Relaxed structures from a DFT study of the reaction SnH2* → Sn* + H2(g) (elimination from an adsorbed fragment; the group's H leaves with one of its own H atoms) bridging neighbouring atoms of two dimers in one row (Ge and Ge) on otherwise H-covered Ge(001)-2×1

They can include metastable forms and reference structures, such as a clean host or a free molecule. Learned potentials proposed many of the starting structures, and made any amorphous part.

A slab (Ge112H48Sn), relaxed in r2SCAN+rVV10 with the first 64 atoms held:
161
Lattice="16.001 0 0 0 16.001 0 0 0 25" pbc="T T F"
H 2 0.829 6
H 6 0.829 6
H 10.001 0.829 6
H 14.001 0.829 6
H 2 3.171 6
H 6 3.171 6
H 10.001 3.171 6
H 14.001 3.171 6
H 2 4.829 6
H 6 4.829 6
H 10.001 4.829 6
H 14.001 4.829 6
H 2 7.171 6
H 6 7.171 6
H 10.001 7.171 6
H 14.001 7.171 6
H 2 8.83 6
H 6 8.83 6
H 10.001 8.83 6
H 14.001 8.83 6
H 2 11.172 6
H 6 11.172 6
H 10.001 11.172 6
H 14.001 11.172 6
H 2 12.83 6
H 6 12.83 6
H 10.001 12.83 6
H 14.001 12.83 6
H 2 15.172 6
H 6 15.172 6
H 10.001 15.172 6
H 14.001 15.172 6
Ge 2 2 7
Ge 6 2 7
Ge 10.001 2 7
Ge 14.001 2 7
Ge 2 6 7
Ge 6 6 7
Ge 10.001 6 7
Ge 14.001 6 7
Ge 2 10.001 7
Ge 6 10.001 7
Ge 10.001 10.001 7
Ge 14.001 10.001 7
Ge 2 14.001 7
Ge 6 14.001 7
Ge 10.001 14.001 7
Ge 14.001 14.001 7
Ge 0 2 8.414
Ge 4 2 8.414
Ge 8.001 2 8.414
Ge 12.001 2 8.414
Ge 0 6 8.414
Ge 4 6 8.414
Ge 8.001 6 8.414
Ge 12.001 6 8.414
Ge 0 10.001 8.414
Ge 4 10.001 8.414
Ge 8.001 10.001 8.414
Ge 12.001 10.001 8.414
Ge 0 14.001 8.414
Ge 4 14.001 8.414
Ge 8.001 14.001 8.414
Ge 12.001 14.001 8.414
Ge 15.962 -0.001 9.826
Ge 4.032 4.003 9.829
Ge 7.967 4.003 9.829
Ge 12.014 4.006 9.838
Ge 15.962 4.001 9.826
Ge 4.028 7.994 9.814
Ge 7.97 7.997 9.817
Ge 12.053 7.987 9.807
Ge 15.976 7.999 9.821
Ge 4.028 12.007 9.814
Ge 7.97 12.004 9.817
Ge 12.053 12.014 9.806
Ge 15.976 12.003 9.821
Ge 4.032 15.998 9.829
Ge 7.967 15.999 9.829
Ge 12.014 15.994 9.838
Ge 1.995 0 11.15
Ge 1.995 4 11.15
Ge 10.021 7.965 11.11
Ge 2.004 12.001 11.15
Ge 10.022 12.036 11.11
Ge 9.98 4.017 11.187
Ge 2.004 8 11.15
Ge 9.98 15.984 11.186
Ge 6.004 4.005 11.336
Ge 13.99 4.003 11.329
Ge 5.993 7.987 11.303
Ge 14.011 7.994 11.317
Ge 5.993 12.014 11.303
Ge 14.011 12.007 11.316
Ge 6.004 15.995 11.336
Ge 13.991 15.998 11.329
Ge 10.105 10.001 12.374
Ge 1.994 2 12.514
Ge 9.989 2 12.529
Ge 1.991 6 12.512
Ge 2.024 10.001 12.514
Ge 1.992 14.001 12.513
Ge 9.966 6.031 12.571
Ge 9.966 13.97 12.571
Ge 5.997 10 12.718
Ge 5.996 2 12.792
Ge 13.99 2 12.79
Ge 6 6.012 12.807
Ge 13.987 6.005 12.796
Ge 14.03 10.001 12.763
Ge 6 13.989 12.807
Ge 13.988 13.996 12.795
Ge 8.192 10.001 13.803
Ge 11.908 10.001 14.022
Ge 0.111 2 14.075
Ge 3.875 2 14.075
Ge 8.109 2.001 14.09
Ge 11.873 2 14.087
Ge 0.112 6.004 14.077
Ge 3.872 6 14.071
Ge 11.869 6.016 14.102
Ge 0.136 10.001 14.064
Ge 3.911 10.001 14.074
Ge 0.112 13.998 14.077
Ge 3.873 14.001 14.071
Ge 11.869 13.985 14.102
Ge 8.084 6.057 14.181
Ge 8.085 13.945 14.18
Ge 0.747 -0.001 15.335
Ge 3.241 -0.001 15.335
Ge 0.746 4.001 15.335
Ge 3.241 4.001 15.335
Ge 0.761 8.005 15.332
Ge 3.257 8.002 15.333
Ge 11.233 8.047 15.321
Ge 0.761 11.997 15.332
Ge 3.257 11.999 15.334
Ge 11.232 11.954 15.321
Ge 8.742 4.004 15.369
Ge 11.24 4.004 15.351
Ge 8.729 8.179 15.36
Ge 8.729 11.823 15.358
Ge 8.742 15.998 15.368
Ge 11.24 15.997 15.352
H 0.211 -0.001 16.777
H 8.227 0.04 16.818
H 11.78 0.004 16.793
H 0.212 4 16.778
H 3.778 4.004 16.777
H 8.228 3.959 16.819
H 11.779 3.997 16.792
H 0.224 8.014 16.774
H 3.792 7.997 16.776
H 11.789 8.095 16.756
H 11.788 11.908 16.756
H 0.224 11.986 16.774
H 3.791 12.005 16.776
H 3.779 15.999 16.777
Sn 7.942 10.002 17.184
H 6.219 10.001 17.26
H 8.548 10.003 18.8

A slab (Ge112H46Sn), relaxed in r2SCAN+rVV10 with the first 64 atoms held:
159
Lattice="16.001 0 0 0 16.001 0 0 0 25" pbc="T T F"
H 2 0.829 6
H 6 0.829 6
H 10.001 0.829 6
H 14.001 0.829 6
H 2 3.171 6
H 6 3.171 6
H 10.001 3.171 6
H 14.001 3.171 6
H 2 4.829 6
H 6 4.829 6
H 10.001 4.829 6
H 14.001 4.829 6
H 2 7.171 6
H 6 7.171 6
H 10.001 7.171 6
H 14.001 7.171 6
H 2 8.83 6
H 6 8.83 6
H 10.001 8.83 6
H 14.001 8.83 6
H 2 11.172 6
H 6 11.172 6
H 10.001 11.172 6
H 14.001 11.172 6
H 2 12.83 6
H 6 12.83 6
H 10.001 12.83 6
H 14.001 12.83 6
H 2 15.172 6
H 6 15.172 6
H 10.001 15.172 6
H 14.001 15.172 6
Ge 2 2 7
Ge 6 2 7
Ge 10.001 2 7
Ge 14.001 2 7
Ge 2 6 7
Ge 6 6 7
Ge 10.001 6 7
Ge 14.001 6 7
Ge 2 10.001 7
Ge 6 10.001 7
Ge 10.001 10.001 7
Ge 14.001 10.001 7
Ge 2 14.001 7
Ge 6 14.001 7
Ge 10.001 14.001 7
Ge 14.001 14.001 7
Ge 0 2 8.414
Ge 4 2 8.414
Ge 8.001 2 8.414
Ge 12.001 2 8.414
Ge 0 6 8.414
Ge 4 6 8.414
Ge 8.001 6 8.414
Ge 12.001 6 8.414
Ge 0 10.001 8.414
Ge 4 10.001 8.414
Ge 8.001 10.001 8.414
Ge 12.001 10.001 8.414
Ge 0 14.001 8.414
Ge 4 14.001 8.414
Ge 8.001 14.001 8.414
Ge 12.001 14.001 8.414
Ge 15.968 0 9.823
Ge 4.037 4.003 9.828
Ge 7.97 4.002 9.828
Ge 12.024 4.005 9.833
Ge 15.968 4 9.823
Ge 4.021 7.993 9.81
Ge 7.968 7.999 9.819
Ge 12.04 7.997 9.82
Ge 15.972 7.999 9.819
Ge 4.022 12.008 9.81
Ge 7.968 12.002 9.819
Ge 12.04 12.004 9.82
Ge 15.973 12.003 9.819
Ge 4.037 15.998 9.828
Ge 7.97 15.999 9.828
Ge 12.024 15.996 9.833
Ge 2 0.001 11.148
Ge 2 4 11.148
Ge 2.001 8 11.148
Ge 10.004 7.981 11.143
Ge 2.001 12.002 11.148
Ge 10.004 12.021 11.143
Ge 9.99 4.012 11.174
Ge 9.991 15.99 11.174
Ge 14 0 11.324
Ge 6.008 4.006 11.334
Ge 14 4 11.324
Ge 5.985 7.981 11.292
Ge 14.01 7.994 11.316
Ge 5.986 12.021 11.292
Ge 14.01 12.007 11.316
Ge 6.008 15.995 11.334
Ge 2 2 12.512
Ge 9.995 2.001 12.522
Ge 2 6 12.511
Ge 2.023 10.001 12.51
Ge 10.102 10.001 12.466
Ge 2 14.002 12.51
Ge 9.985 6.019 12.557
Ge 9.986 13.983 12.556
Ge 5.983 10 12.69
Ge 6.005 2 12.789
Ge 13.996 2 12.787
Ge 6.011 6.013 12.802
Ge 13.999 6 12.787
Ge 14.035 10.001 12.761
Ge 6.011 13.989 12.802
Ge 14 14.002 12.787
Ge 8.124 9.997 13.888
Ge 0.117 2 14.072
Ge 3.883 2 14.071
Ge 8.118 2 14.086
Ge 11.877 2.001 14.08
Ge 0.12 6.002 14.072
Ge 3.883 5.999 14.068
Ge 11.886 6.006 14.091
Ge 0.139 10.001 14.062
Ge 3.916 10 14.068
Ge 11.936 10.001 14.068
Ge 8.109 13.935 14.149
Ge 0.121 14 14.072
Ge 3.883 14.002 14.068
Ge 11.887 13.996 14.091
Ge 8.108 6.066 14.151
Ge 0.754 0 15.332
Ge 3.249 0 15.332
Ge 11.244 -0.001 15.342
Ge 0.754 4 15.332
Ge 3.249 4.001 15.332
Ge 8.745 4.012 15.35
Ge 11.244 4.002 15.341
Ge 0.765 8.003 15.327
Ge 3.262 8.002 15.327
Ge 11.26 8.026 15.329
Ge 0.765 11.998 15.327
Ge 3.262 11.999 15.328
Ge 11.26 11.977 15.328
Ge 8.746 15.989 15.349
Ge 8.754 8.091 15.46
Ge 8.758 11.909 15.458
Sn 7.201 10.004 16.585
H 3.786 -0.002 16.773
H 8.231 0.023 16.799
H 11.785 0.005 16.782
H 0.219 4.001 16.775
H 3.786 4.003 16.773
H 8.231 3.976 16.8
H 11.784 3.997 16.782
H 0.233 8.011 16.771
H 3.794 8.003 16.772
H 11.827 8.045 16.761
H 0.233 11.988 16.771
H 3.794 12 16.772
H 11.826 11.958 16.761
H 0.22 15.999 16.775
